First-principles data

r²SCAN + SOC gives holes in the valence band of TiP2S6 (Fdd2) a Seebeck coefficient S at T = 600 K and doping concentration 1e+18 cm⁻³ of 727 uV/K, a Seebeck coefficient S at T = 600 K and doping concentration 1e+19 cm⁻³ of 529 uV/K, a Seebeck coefficient S at T = 600 K and doping concentration 1e+20 cm⁻³ of 330 uV/K and a Seebeck coefficient S at T = 600 K and doping concentration 1e+21 cm⁻³ of 131 uV/K.
HSE06 + SOC gives electrons in BaAg2SnSeS3 (P1) a Seebeck coefficient S at T = 600 K and doping concentration 1e+18 cm⁻³ of -431 uV/K, a Seebeck coefficient S at T = 600 K and doping concentration 1e+19 cm⁻³ of -239 uV/K and a Seebeck coefficient S at T = 600 K and doping concentration 1e+20 cm⁻³ of -86 uV/K.